Calculated properties

Crystal	Case	Method	Remark	Isotropic ⁶⁹Ga hyperfine coupling a [MHz]	Axial ⁶⁹Ga hyperfine coupling b (A∥ = a + 2b) [MHz]
GaN (gallium mononitride)	N_i defect, charge 0, spin 1/2, about Cs symmetry, nucleus: Ga with 4 N at 1.90 to 1.93 Å, 1.9 Å from the atom with the most spin	HSE06	the isotropic part lacks core polarization	-75.0	-3.26
monoclinic gallium sesquioxide	Ni_Ga defect, charge 0, spin 1/2, on the Ga site with 6 O at a mean 2.00 Å, about C1 symmetry, nucleus: Ga with 4 O at 1.81 to 1.87 Å, 3.37 Å from the atom with the most spin	r2SCAN on HSE06 geometries	the isotropic part lacks core polarization; in a test radical the isotropic part was over 25% off the all-electron value	13.0	2.15